Task: estimate the HSE06 result for interstitial Co in amorphous HfAl2O5 (mean over sites) (remark: this method failed its lab check; a learned potential made the glass).
Answer: effective electron–electron correlation energy U (charge state +2) 2.53 eV and effective electron–electron correlation energy U (charge state +1) 0.97 eV